Computed values

WHfN (space group No. 8), with the lattice vectors of TiWN by rev-vdW-DF2 → computed band gap 0.0 eV
Y3InN4 (space group R-3m) by DFT (LDA) → volume 14 Å³ per atom
α-niobium hemicarbide (space group No. 62), +2.25% isotropic strain within the (001) plane by DFT-PBEsol → longest distance from C to its first shell of neighbours 2.246 Å, strain normal to the (001) plane -1.523 %
MoVGe<sub>4</sub> (space group No. 26) by DFT-r2SCAN → formation energy -0.1 eV per atom